Compound  Space group  System  Method  Result
Zn<sub>2</sub>Co<sub>2</sub>Ge  P-3m1  -1.6% axial strain in the [11-20] direction  r2SCAN meta-GGA  mean transverse strain 0.539 %
Ga<sub>2</sub>BaTe<sub>4</sub>  P4/nbm  -  HSE06 hybrid DFT  density 5.234 g/cm³; mean distance to the nearest neighbour 2.781 Å; lattice constant a 8.590 Å; lattice constant c 6.769 Å; mean distance from Ga to its 4 nearest neighbours 2.642 Å